Relaxed structures from a DFT study of these cases:
- an O vacancy with added H near the interface of amorphous HfO2 on amorphous SiO2
- an O vacancy near the interface of amorphous HfO2 on amorphous SiO2

They can include metastable forms and reference structures, such as a clean host or a free molecule. Learned potentials proposed many of the starting structures, and made any amorphous part.

A periodic cell (HHf40O149Si35, charge +1), relaxed in r2SCAN:
225
Lattice="11 0 0 0 11 0 0 0 24.3671" pbc="T T T"
O 7.039 3.719 0.086
Hf 8.054 7.376 0.113
Si 7.992 2.395 0.181
Hf 3.308 10.775 0.213
O 1.224 3.285 0.55
O 0.796 8.725 0.495
O 7.027 1.273 0.926
Hf 4.356 7.624 0.892
O 9.319 2.827 1.06
Hf 10.633 4.643 1.116
O 6.272 8.02 1.234
O 1.626 0.28 1.259
Hf 10.82 10.369 1.289
O 8.751 5.837 1.426
O 9.059 8.739 1.369
Hf 7.273 10.101 1.462
O 9.053 0.166 1.948
O 3.987 0.895 1.856
O 3.388 9.266 1.89
Hf 2.243 2.126 2.051
O 0.678 5.907 2.26
O 4.198 3.383 2.499
O 3.476 6.717 2.471
Hf 5.673 1.962 2.674
O 0.221 1.526 2.918
O 7.397 3.024 2.949
O 5.83 10.799 2.907
O 0.234 9.156 2.95
Hf 9.275 1.907 3.063
Hf 7.923 4.977 3.118
O 9.842 4.159 3.202
Hf 1.68 7.676 3.185
O 7.577 9.182 3.286
O 1.621 3.542 3.399
Hf 9.367 8.314 3.368
Hf 3.721 10.473 3.49
O 5.991 5.506 3.576
Hf 4.001 5.081 3.652
O 2.578 1.046 3.919
O 8.349 6.687 4.24
O 8.195 0.624 4.324
Hf 0.418 5.035 4.291
O 10.947 7.145 4.378
O 2.74 8.789 4.493
O 5.394 1.699 4.621
O 2.219 6.017 4.594
Hf 6.678 10.149 4.816
Hf 1.138 2.023 4.958
O 10.015 2.341 5.144
O 4.685 10.195 5.209
O 3.883 3.905 5.328
O 9.316 9.118 5.274
O 7.657 4.443 5.393
O 6.177 8.219 5.407
O 0.307 0.188 5.599
O 4.525 6.309 5.551
Hf 6.582 6.266 5.551
O 1.264 3.907 5.818
Hf 9.223 0.377 6.03
O 10.194 5.336 5.973
Hf 4.155 8.373 6.117
Hf 9.863 7.341 6.166
Hf 4.455 2.206 6.306
Hf 9.104 3.654 6.495
O 2.431 1.653 6.603
Hf 2.749 5.164 6.584
O 7.321 10.683 6.664
O 8.075 6.796 6.998
O 8.399 1.868 7.117
Hf 0.87 10.092 7.118
O 0.455 8.05 7.167
O 2.806 9.697 7.342
O 3.169 7.018 7.447
O 4.891 0.575 7.514
O 5.911 2.908 7.569
O 9.861 10.321 7.692
O 5.111 8.728 7.889
O 0.035 3.028 8.05
O 3.406 3.695 7.96
O 1.215 5.54 8.04
O 5.775 5.741 8.114
Hf 6.785 1.029 8.163
O 8.847 4.28 8.403
Hf 1.844 2.238 8.497
O 0.945 0.414 8.624
Hf 7.742 5.971 8.831
Hf 1.714 7.419 8.819
Hf 4.038 10.339 8.921
Hf 5.098 3.997 9.249
Hf 10.824 4.623 9.265
Hf 4.918 7.346 9.329
O 3.327 1.237 9.528
O 6.141 10.476 9.51
O 8.442 1.111 9.608
O 9.634 6.403 9.562
Hf 10.133 10.848 9.646
O 3.236 8.494 9.685
O 0.45 8.911 9.651
O 6.977 7.562 9.761
O 3.768 5.798 9.944
O 5.973 2.198 10.028
O 6.912 4.615 10.209
O 1.38 3.552 10.302
O 1.062 6.304 10.511
O 9.075 9.323 10.516
Hf 7.96 2.853 10.601
Hf 7.078 9.388 10.822
O 9.804 3.695 10.91
Hf 10.384 7.753 10.871
O 3.997 3.63 11.018
O 10.887 0.929 11.061
O 5.263 8.285 11.313
O 4.035 10.537 11.275
Hf 4.176 1.643 11.402
Hf 2.571 5.057 11.45
H 7.893 6.527 11.735
Hf 0.256 2.616 11.912
O 8.463 7.204 12.132
Si 4.304 9.259 12.238
O 7.387 10.691 12.25
O 2.364 1.873 12.342
O 7.884 2.261 12.425
O 0.158 7.844 12.63
O 5.456 1.456 12.865
O 0.974 4.363 12.984
O 3.421 5.862 13.036
O 2.987 8.675 12.98
Si 7.003 1.041 13.068
O 5.331 9.628 13.462
Si 1.837 1.392 13.839
O 0.307 1.867 13.766
Si 8.099 7.392 13.805
O 1.972 10.816 13.959
Si 10.976 7.64 14.207
O 9.604 4.074 14.276
O 7.768 5.885 14.285
Si 6.209 8.574 14.337
Si 2.353 9.32 14.347
Si 0.183 4.557 14.433
Si 4.247 5.982 14.413
O 5.266 7.256 14.446
O 9.413 8.019 14.502
O 7.367 0.87 14.626
O 5.023 4.564 14.618
O 0.238 6.145 14.688
O 2.778 2.138 14.895
O 1.037 8.6 14.926
Si 8.405 4.697 15.197
O 3.439 9.312 15.539
O 6.9 9.433 15.545
O 7.191 3.764 15.754
O 0.71 3.894 15.801
O 3.395 6.221 15.789
Si 7.598 10.892 15.871
Si 5.575 3.876 15.988
O 4.912 2.424 16.3
O 9.169 10.948 16.287
Si 3.357 1.984 16.396
O 9.168 5.324 16.469
O 3.021 0.499 16.906
O 0.273 1.475 16.865
Si 3.358 9.937 17.029
Si 0.873 2.982 17.122
O 6.847 0.387 17.209
O 5.069 4.814 17.231
Si 4.162 6.173 17.229
O 2.476 2.934 17.373
Si 9.976 0.704 17.481
O 5.242 7.368 17.452
O 4.761 9.894 17.739
O 2.372 9.037 17.931
Si 8.91 5.73 18.003
O 7.574 6.575 18.088
O 9.135 1.868 18.266
Si 6.147 10.41 18.273
O 3.066 6.44 18.391
O 0.138 3.539 18.464
O 10.151 6.616 18.507
Si 6.413 7.537 18.564
O 6.988 9.053 18.572
O 10.339 10.608 18.618
O 8.693 4.4 18.884
Si 2.589 7.868 19.041
Si 9.685 3.153 19.098
O 5.913 0.238 19.619
O 1.194 7.643 19.753
Si 10.653 7.266 19.888
O 5.911 7.104 20.049
Si 9.868 10.229 20.123
O 3.65 8.382 20.171
O 9.846 8.623 20.263
O 8.396 10.791 20.476
Si 7 0.551 20.75
O 9.699 2.88 20.709
O 7.206 2.14 20.805
O 10.471 6.175 21.081
Si 4.737 7.572 21.066
O 10.918 10.922 21.148
Si 8.369 2.883 21.641
O 3.954 6.31 21.705
O 7.837 4.357 22.026
O 6.341 0.059 22.133
O 5.425 8.545 22.196
Si 0.447 0.36 22.596
O 1.013 1.895 22.572
Si 10.69 6.587 22.633
O 1.063 7.511 22.575
O 5.214 4.242 22.663
O 2.611 4.139 22.769
Si 3.894 5.168 22.866
O 1.748 10.306 22.925
O 8.538 2.063 23.047
Si 6.134 9.749 23.018
Si 6.697 4.654 23.148
O 9.454 7.459 23.14
Si 1.991 2.824 23.49
Si 1.614 8.69 23.495
O 6.767 6.192 23.552
O 10.819 5.341 23.669
O 10.45 0.058 23.802
O 3.203 8.636 23.833
O 7.513 9.349 23.775
O 3.111 1.807 24.088
O 3.946 5.944 24.279
O 5.266 10.22 24.332

A periodic cell (HHf40O149Si35, charge +1), relaxed in r2SCAN:
225
Lattice="11 0 0 0 11 0 0 0 24.3671" pbc="T T T"
O 7.039 3.71 0.088
Hf 8.037 7.372 0.12
Si 8.003 2.395 0.184
Hf 3.288 10.757 0.246
O 0.793 8.681 0.484
O 1.206 3.298 0.566
O 7.044 1.263 0.924
Hf 4.341 7.6 0.92
O 9.321 2.831 1.073
Hf 10.616 4.656 1.131
O 6.254 8.021 1.243
O 1.587 0.266 1.288
Hf 10.803 10.307 1.26
O 8.729 5.835 1.436
O 9.054 8.728 1.376
Hf 7.281 10.102 1.475
O 3.973 0.877 1.874
O 3.38 9.257 1.906
O 9.08 0.163 1.954
Hf 2.238 2.13 2.063
O 0.649 5.921 2.288
O 4.201 3.359 2.492
O 3.452 6.702 2.497
Hf 5.675 1.946 2.682
O 5.831 10.789 2.912
O 0.242 1.615 2.959
O 7.397 3.006 2.956
O 0.221 9.126 2.951
Hf 9.28 1.911 3.072
Hf 7.892 4.969 3.13
O 9.831 4.166 3.217
Hf 1.667 7.662 3.221
O 7.579 9.172 3.291
O 1.693 3.597 3.415
Hf 9.357 8.286 3.388
Hf 3.712 10.471 3.508
O 5.951 5.472 3.589
Hf 3.946 5.034 3.661
O 2.578 1.051 3.933
O 8.325 6.666 4.248
O 8.194 0.612 4.322
Hf 0.396 5.037 4.322
O 10.93 7.137 4.427
O 2.712 8.805 4.52
O 5.389 1.689 4.627
O 2.196 6.022 4.629
Hf 6.678 10.126 4.827
Hf 1.135 2.036 4.965
O 10.001 2.35 5.165
O 4.686 10.187 5.218
O 9.297 9.092 5.289
O 3.885 3.893 5.356
O 7.627 4.424 5.395
O 6.158 8.199 5.408
O 0.299 0.194 5.566
Hf 6.542 6.243 5.566
O 4.489 6.305 5.576
O 1.257 3.907 5.838
Hf 9.217 0.378 6.029
O 10.173 5.323 6.012
Hf 4.135 8.369 6.135
Hf 9.837 7.33 6.215
Hf 4.455 2.179 6.319
Hf 9.06 3.643 6.51
O 2.429 1.63 6.607
Hf 2.75 5.163 6.61
O 7.324 10.656 6.673
O 8.035 6.758 7.003
O 8.372 1.85 7.118
Hf 0.892 10.095 7.074
O 0.445 8.059 7.2
O 2.816 9.698 7.342
O 4.892 0.547 7.536
O 3.152 7.017 7.491
O 5.905 2.87 7.589
O 9.893 10.326 7.663
O 5.093 8.719 7.899
O 3.393 3.669 7.967
O 0.033 2.994 8.066
O 1.215 5.524 8.07
O 5.746 5.702 8.1
Hf 6.782 0.977 8.197
O 8.829 4.244 8.438
Hf 1.853 2.216 8.506
O 0.97 0.382 8.615
Hf 7.697 5.948 8.853
Hf 1.664 7.409 8.861
Hf 4.045 10.315 8.946
Hf 5.087 3.953 9.253
Hf 10.813 4.593 9.256
Hf 4.869 7.313 9.313
O 9.662 6.445 9.411
O 3.338 1.228 9.539
O 8.462 1.133 9.596
O 6.14 10.425 9.573
Hf 10.144 10.857 9.613
O 6.908 7.539 9.71
O 3.193 8.482 9.7
O 0.417 8.895 9.737
O 3.721 5.765 9.939
O 5.969 2.159 10.046
O 6.872 4.576 10.186
O 1.376 3.521 10.307
O 9.018 9.323 10.3
Hf 7.965 2.854 10.588
O 1.003 6.288 10.569
Hf 10.22 7.721 10.825
O 9.812 3.698 10.922
Hf 7.098 9.273 10.88
O 4.002 3.603 11.042
O 10.896 0.891 11.079
O 5.2 8.227 11.317
O 3.982 10.51 11.291
Hf 4.199 1.614 11.41
Hf 2.563 5.013 11.447
Hf 0.248 2.586 11.91
O 8.533 7.523 12.026
Si 4.28 9.229 12.232
O 7.44 10.633 12.266
O 2.374 1.845 12.352
O 7.922 2.222 12.404
H 1.305 8.067 12.472
O 0.343 7.927 12.633
O 5.496 1.402 12.851
Si 7.05 1 13.05
O 1 4.332 12.986
O 3.387 5.909 13.013
O 2.929 8.687 13.014
O 5.302 9.597 13.453
Si 8.148 7.453 13.608
O 0.317 1.87 13.783
Si 1.852 1.41 13.857
O 1.983 10.834 14.042
O 7.863 5.931 14.107
O 9.627 4.074 14.271
Si 0.003 7.655 14.276
Si 6.25 8.554 14.29
Si 0.202 4.535 14.423
Si 4.241 6.003 14.378
O 5.304 7.237 14.432
O 9.46 8.049 14.423
Si 2.395 9.355 14.432
O 7.407 0.859 14.616
O 4.976 4.564 14.572
O 0.276 6.142 14.626
O 2.797 2.167 14.9
O 1.077 8.598 14.98
Si 8.411 4.779 15.109
O 6.924 9.413 15.513
O 3.493 9.318 15.595
O 7.189 3.859 15.674
O 0.722 3.914 15.812
O 3.392 6.267 15.755
Si 5.578 3.918 15.941
Si 7.617 10.869 15.854
O 4.943 2.46 16.288
O 9.185 10.928 16.294
Si 3.391 2.013 16.396
O 9.137 5.438 16.394
O 3.073 0.522 16.906
O 0.292 1.474 16.86
Si 0.891 2.983 17.123
Si 3.385 9.963 17.084
O 6.84 0.368 17.177
O 5.071 4.859 17.181
Si 4.164 6.217 17.194
O 2.494 2.946 17.375
O 5.244 7.406 17.436
Si 9.999 0.693 17.477
O 4.757 9.903 17.842
Si 8.892 5.745 17.956
O 2.362 9.072 17.953
O 7.549 6.563 18.109
O 9.155 1.849 18.27
Si 6.177 10.419 18.286
O 3.067 6.47 18.359
O 0.152 3.535 18.46
O 10.13 6.615 18.495
Si 6.404 7.553 18.564
O 7.014 9.057 18.572
O 10.371 10.597 18.612
O 8.693 4.381 18.788
Si 2.576 7.877 19.043
Si 9.69 3.157 19.076
O 5.97 0.268 19.618
O 1.177 7.617 19.731
Si 10.635 7.256 19.88
O 5.883 7.127 20.042
Si 9.898 10.228 20.119
O 3.614 8.378 20.197
O 9.848 8.622 20.259
O 8.44 10.814 20.486
O 9.703 2.928 20.694
Si 7.041 0.565 20.764
O 7.229 2.155 20.821
O 10.447 6.172 21.079
Si 4.72 7.58 21.078
O 10.965 10.91 21.135
Si 8.388 2.911 21.647
O 3.955 6.309 21.726
O 7.838 4.377 22.035
O 6.373 0.061 22.136
O 5.416 8.561 22.194
Si 0.458 0.343 22.597
O 1.01 1.884 22.593
Si 10.672 6.589 22.631
O 1.05 7.509 22.552
O 5.211 4.233 22.668
O 2.608 4.127 22.781
Si 3.89 5.157 22.88
O 1.759 10.292 22.942
Si 6.125 9.76 23.024
O 8.572 2.087 23.051
O 9.435 7.459 23.142
Si 6.69 4.651 23.157
Si 1.976 2.822 23.515
Si 1.621 8.666 23.489
O 6.746 6.189 23.565
O 10.807 5.352 23.679
O 10.44 0.017 23.779
O 3.204 8.607 23.848
O 7.496 9.348 23.794
O 3.084 1.806 24.139
O 3.939 5.921 24.301
O 5.245 10.246 24.32

A periodic cell (HHf40O149Si35, charge +1), relaxed in r2SCAN:
225
Lattice="11 0 0 0 11 0 0 0 24.3671" pbc="T T T"
O 7.04 3.723 0.079
Hf 8.037 7.378 0.122
Si 8.001 2.406 0.171
Hf 3.305 10.766 0.214
O 0.815 8.705 0.518
O 1.204 3.297 0.552
O 7.041 1.281 0.916
Hf 4.347 7.606 0.897
O 9.319 2.838 1.062
Hf 10.613 4.647 1.123
O 6.257 8.029 1.224
O 1.626 0.268 1.281
Hf 10.819 10.353 1.295
O 9.064 8.744 1.36
O 8.729 5.871 1.478
Hf 7.282 10.113 1.455
O 3.995 0.898 1.849
O 9.061 0.171 1.946
O 3.41 9.271 1.875
Hf 2.247 2.131 2.042
O 0.669 5.907 2.265
O 4.203 3.381 2.498
O 3.467 6.716 2.488
Hf 5.681 1.964 2.673
O 0.224 1.553 2.918
O 5.843 10.799 2.902
O 7.399 3.029 2.961
O 0.212 9.139 2.958
Hf 9.271 1.913 3.061
O 9.836 4.16 3.208
Hf 7.906 4.99 3.175
Hf 1.651 7.66 3.181
O 7.571 9.153 3.264
O 1.642 3.556 3.403
Hf 9.351 8.276 3.359
Hf 3.729 10.483 3.468
O 5.974 5.484 3.632
Hf 3.984 5.068 3.664
O 2.586 1.052 3.909
O 8.183 0.611 4.309
Hf 0.405 5.026 4.304
O 8.355 6.671 4.309
O 10.94 7.13 4.383
O 2.706 8.812 4.476
O 5.384 1.692 4.614
O 2.2 6.014 4.614
Hf 6.689 10.098 4.807
Hf 1.141 2.02 4.944
O 10.009 2.338 5.149
O 4.693 10.176 5.184
O 3.881 3.883 5.344
O 9.295 9.105 5.256
O 7.646 4.427 5.426
O 6.156 8.165 5.376
O 0.303 0.18 5.535
O 4.474 6.298 5.553
Hf 6.54 6.217 5.662
O 1.255 3.893 5.828
Hf 9.221 0.37 6.004
O 10.183 5.322 5.988
Hf 4.117 8.366 6.055
Hf 9.835 7.329 6.169
Hf 4.458 2.17 6.306
Hf 9.096 3.635 6.518
O 2.431 1.622 6.596
Hf 2.741 5.139 6.588
O 7.329 10.646 6.655
Hf 0.892 10.084 7.043
O 8.389 1.841 7.115
O 8.08 6.804 7.061
O 0.449 8.05 7.16
O 2.805 9.646 7.338
O 4.893 0.535 7.526
O 3.216 6.978 7.507
O 5.913 2.84 7.584
O 9.898 10.322 7.642
O 5.122 8.744 7.781
O 5.828 5.676 7.947
O 3.4 3.656 7.963
O 1.205 5.558 8.034
O 0.058 3.005 8.081
Hf 6.795 0.949 8.182
O 8.864 4.277 8.421
Hf 1.865 2.204 8.507
O 0.978 0.38 8.574
Hf 1.673 7.444 8.841
Hf 7.762 5.967 8.9
Hf 4.083 10.284 8.927
Hf 4.85 7.237 9.056
Hf 5.109 3.916 9.251
Hf 10.845 4.618 9.276
O 6.157 10.354 9.543
O 8.467 1.123 9.59
O 3.328 1.163 9.558
O 9.647 6.407 9.578
Hf 10.182 10.876 9.586
O 6.769 7.502 9.74
O 3.289 8.442 9.67
O 0.447 8.909 9.702
O 3.845 5.718 9.937
O 5.971 2.132 10.047
O 6.881 4.559 10.15
O 1.399 3.54 10.312
O 9.058 9.357 10.301
O 1.085 6.286 10.508
Hf 7.975 2.825 10.596
O 9.814 3.679 10.917
Hf 10.304 7.772 10.928
Hf 7.189 9.239 10.871
O 10.929 0.927 11.038
O 3.998 3.57 11.028
O 4.104 10.452 11.323
Hf 4.19 1.595 11.418
Hf 2.588 5.038 11.435
O 5.14 8.114 11.581
Hf 0.268 2.607 11.916
H 5.163 7.261 12.046
O 8.408 7.634 12.004
O 7.361 10.617 12.244
O 2.379 1.811 12.364
O 7.911 2.186 12.405
Si 4.263 9.3 12.425
O 0.194 7.812 12.64
O 5.475 1.423 12.879
O 1.04 4.354 12.984
O 3.497 5.93 12.969
Si 7.018 0.983 13.062
O 2.933 8.715 13.107
Si 8.122 7.465 13.613
O 5.314 9.664 13.608
O 0.315 1.899 13.781
Si 1.841 1.411 13.878
O 7.826 5.906 14.02
O 1.928 10.844 14.09
O 9.641 4.104 14.245
Si 10.958 7.627 14.219
Si 0.219 4.561 14.426
Si 4.25 6.004 14.398
O 5.302 7.251 14.43
Si 6.269 8.573 14.383
O 9.399 7.979 14.49
Si 2.281 9.343 14.472
O 7.406 0.811 14.615
O 4.979 4.567 14.585
O 0.303 6.143 14.689
O 2.804 2.172 14.905
O 0.955 8.618 14.993
Si 8.406 4.8 15.065
O 3.381 9.306 15.643
O 6.96 9.395 15.612
O 7.199 3.864 15.652
O 0.714 3.893 15.804
O 3.397 6.267 15.764
Si 7.638 10.871 15.889
Si 5.594 3.922 15.95
O 4.957 2.466 16.293
O 9.208 10.949 16.302
Si 3.401 2.03 16.403
O 9.098 5.49 16.352
O 3.079 0.553 16.94
O 0.325 1.474 16.879
Si 0.907 2.993 17.127
Si 3.353 9.986 17.107
O 6.861 0.393 17.203
O 5.085 4.867 17.188
Si 4.18 6.23 17.203
O 2.512 2.98 17.372
O 5.278 7.405 17.423
Si 10.026 0.7 17.489
O 4.766 9.901 17.792
Si 8.908 5.764 17.927
O 2.345 9.131 18.03
O 7.588 6.601 18.151
O 9.177 1.854 18.276
Si 6.163 10.433 18.284
O 3.088 6.513 18.364
O 0.171 3.547 18.465
O 10.169 6.599 18.476
Si 6.416 7.567 18.574
O 7 9.079 18.601
O 10.388 10.6 18.621
O 8.704 4.386 18.738
Si 9.701 3.173 19.065
Si 2.578 7.904 19.071
O 5.936 0.281 19.616
O 1.189 7.605 19.764
Si 10.641 7.247 19.87
O 5.875 7.125 20.041
Si 9.886 10.22 20.115
O 3.62 8.401 20.223
O 9.842 8.613 20.237
O 8.422 10.809 20.458
Si 7.03 0.57 20.745
O 9.698 2.958 20.685
O 7.229 2.159 20.804
O 10.442 6.172 21.076
Si 4.724 7.583 21.084
O 10.93 10.898 21.157
Si 8.381 2.923 21.632
O 3.952 6.313 21.724
O 7.822 4.385 22.02
O 6.375 0.065 22.124
O 5.431 8.553 22.203
Si 0.446 0.345 22.605
O 1.002 1.885 22.579
Si 10.657 6.591 22.628
O 1.035 7.511 22.579
O 5.202 4.236 22.668
O 2.596 4.133 22.765
Si 3.881 5.16 22.873
O 1.749 10.295 22.943
O 8.568 2.099 23.037
Si 6.139 9.764 23.014
Si 6.683 4.66 23.149
O 9.422 7.465 23.131
Si 1.971 2.826 23.496
Si 1.615 8.673 23.504
O 6.743 6.195 23.567
O 10.777 5.35 23.675
O 10.448 0.038 23.808
O 3.206 8.615 23.829
O 7.51 9.358 23.784
O 3.086 1.815 24.114
O 3.925 5.921 24.295
O 5.263 10.255 24.31

A periodic cell (HHf40O149Si35, charge +3), relaxed in HSE06:
225
Lattice="11 0 0 0 11 0 0 0 24.3671" pbc="T T T"
O 7.05 3.673 0.08
Hf 8.089 7.353 0.1
Si 8.04 2.379 0.19
Hf 3.301 10.744 0.244
O 0.822 8.657 0.425
O 1.244 3.296 0.546
O 7.093 1.234 0.927
Hf 4.394 7.606 0.903
O 9.358 2.837 1.062
Hf 10.663 4.668 1.125
O 6.315 8.01 1.248
Hf 10.837 10.259 1.194
O 1.605 0.252 1.294
O 8.781 5.799 1.393
O 9.09 8.72 1.372
Hf 7.336 10.071 1.468
O 4.011 0.845 1.857
O 3.382 9.225 1.922
O 9.167 0.167 1.953
Hf 2.298 2.139 2.028
O 0.682 5.949 2.298
O 4.273 3.32 2.391
O 3.494 6.68 2.46
Hf 5.739 1.917 2.61
O 7.46 2.977 2.929
O 0.282 9.109 2.914
O 5.881 10.776 2.888
O 0.341 1.741 2.978
Hf 9.35 1.917 3.054
Hf 7.918 4.944 3.08
O 9.883 4.18 3.211
Hf 1.749 7.676 3.203
O 7.661 9.205 3.306
O 1.892 3.7 3.363
Hf 9.432 8.3 3.398
O 5.961 5.455 3.543
Hf 3.746 10.474 3.495
Hf 3.91 4.949 3.551
O 2.64 1.076 3.916
O 8.346 6.678 4.165
O 8.275 0.619 4.33
Hf 0.457 5.071 4.294
O 10.985 7.15 4.452
O 2.771 8.808 4.536
O 5.455 1.691 4.573
O 2.268 6.053 4.619
Hf 6.729 10.171 4.8
Hf 1.194 2.055 4.942
O 10.061 2.347 5.152
O 4.733 10.204 5.195
O 3.989 3.966 5.332
O 7.663 4.443 5.328
O 9.399 9.079 5.318
Hf 6.599 6.295 5.43
O 6.209 8.255 5.405
O 0.387 0.219 5.611
O 4.566 6.369 5.684
O 1.346 3.93 5.791
Hf 9.309 0.382 6.023
O 10.222 5.322 5.982
Hf 4.193 8.402 6.126
Hf 4.531 2.229 6.23
Hf 9.899 7.319 6.244
Hf 9.091 3.665 6.447
O 2.536 1.676 6.569
Hf 2.827 5.231 6.582
O 7.419 10.65 6.658
O 8.039 6.709 6.981
O 8.472 1.853 7.112
Hf 0.944 10.063 7.09
O 0.502 8.038 7.248
O 2.883 9.72 7.326
O 4.995 0.588 7.439
O 6.005 2.857 7.546
O 3.22 7.074 7.604
O 9.964 10.332 7.707
O 3.46 3.759 7.932
O 0.084 3.008 8.016
O 1.236 5.544 8.045
O 5.098 8.773 7.955
Hf 6.906 0.962 8.131
O 5.699 5.693 8.288
Hf 1.882 2.252 8.423
O 8.88 4.261 8.369
O 1.11 0.346 8.636
Hf 4.087 10.484 8.801
Hf 7.758 5.952 8.87
Hf 1.687 7.309 8.963
Hf 5.197 3.859 9.155
Hf 10.815 4.604 9.221
Hf 4.902 7.319 9.267
O 3.491 1.436 9.433
O 9.658 6.434 9.429
O 6.164 10.486 9.503
O 8.491 1.028 9.603
O 6.94 7.549 9.744
Hf 10.223 10.67 9.675
O 0.419 8.813 9.796
O 3.165 8.671 9.935
O 3.405 6.126 10.029
O 6.034 2.132 10.067
O 6.983 4.487 10.13
O 1.418 3.525 10.265
Hf 8.04 2.781 10.561
O 0.879 6.166 10.572
O 9.033 9.233 10.568
Hf 7.025 9.352 10.824
O 9.852 3.647 10.878
O 4.084 3.737 10.936
O 10.919 0.877 11.012
Hf 10.269 7.612 10.999
O 3.95 10.663 11.108
O 5.195 8.316 11.233
Hf 4.272 1.728 11.316
Hf 2.537 5.036 11.423
Si 3.782 9.101 11.444
Hf 0.314 2.562 11.816
O 8.695 6.902 12.244
O 2.443 1.988 12.271
O 7.396 10.614 12.291
O 7.935 2.238 12.425
O 0.311 7.792 12.671
O 2.899 8.671 12.739
O 5.492 1.318 12.867
Si 7.09 1.005 13.036
O 0.866 4.341 12.979
O 3.388 5.834 13.031
H 5.156 10.814 13.347
O 5.076 9.827 13.4
Si 1.923 1.456 13.74
O 0.361 1.726 13.652
Si 8.807 6.612 13.782
O 2.363 10.926 13.898
Si 2.536 9.39 14.138
O 9.516 4.941 14.184
O 5.23 7.385 14.247
Si 4.274 6.027 14.342
Si 0.282 7.637 14.252
Si 0.256 4.723 14.428
O 7.399 0.843 14.612
O 5.074 4.633 14.602
O 9.687 7.669 14.634
O 7.544 6.131 14.67
Si 5.365 8.911 14.688
O 2.746 2.293 14.82
O 0.77 6.196 14.795
O 1.272 8.751 14.883
Si 8.241 4.862 15.418
O 3.767 9.261 15.413
O 6.691 9.418 15.443
O 0.382 3.758 15.694
O 3.474 6.306 15.736
O 7.15 3.747 15.788
Si 7.52 10.832 15.836
Si 5.517 3.892 15.98
Si 3.271 2.006 16.311
O 4.824 2.458 16.28
O 9.061 10.782 16.328
O 3.001 0.439 16.647
O 9.176 5.186 16.645
O 0.139 1.371 16.808
Si 0.694 2.888 17.042
Si 3.395 9.938 16.996
O 6.738 0.374 17.131
O 5.042 4.825 17.222
Si 4.174 6.199 17.199
O 2.303 2.863 17.276
O 5.249 7.406 17.393
Si 9.876 0.599 17.488
O 2.401 8.958 17.754
O 4.716 9.957 17.815
O 7.525 6.514 18.099
Si 8.86 5.666 18.161
O 9.045 1.782 18.263
O 3.067 6.433 18.341
Si 6.154 10.43 18.287
O 0.013 3.467 18.388
Si 6.408 7.547 18.539
O 6.99 9.058 18.491
O 10.082 6.584 18.592
O 10.3 10.544 18.627
O 8.614 4.324 19.002
Si 2.579 7.857 18.978
Si 9.608 3.058 19.11
O 5.973 0.247 19.627
O 1.16 7.689 19.632
Si 10.655 7.263 19.928
O 5.88 7.146 20.006
O 3.617 8.372 20.117
Si 9.885 10.207 20.162
O 9.852 8.607 20.328
O 8.421 10.772 20.528
O 9.716 2.783 20.708
Si 7.03 0.538 20.796
O 7.224 2.123 20.846
Si 4.709 7.583 21.044
O 10.536 6.156 21.099
O 10.987 10.915 21.11
Si 8.406 2.848 21.67
O 3.959 6.304 21.676
O 6.335 0.036 22.147
O 7.899 4.327 22.05
O 5.408 8.55 22.161
O 1.116 7.521 22.499
Si 0.507 0.349 22.566
O 1.069 1.881 22.563
O 5.259 4.249 22.626
Si 10.752 6.592 22.645
O 2.666 4.118 22.775
Si 3.935 5.162 22.848
O 1.802 10.293 22.91
Si 6.126 9.723 23.026
O 8.586 2.03 23.066
Si 6.734 4.628 23.147
O 9.507 7.45 23.145
Si 1.669 8.67 23.448
Si 2.017 2.822 23.5
O 6.813 6.162 23.552
O 10.489 0.018 23.74
O 10.906 5.369 23.69
O 3.236 8.618 23.846
O 7.512 9.317 23.768
O 3.103 1.798 24.153
O 4.005 5.947 24.254
O 5.26 10.184 24.335
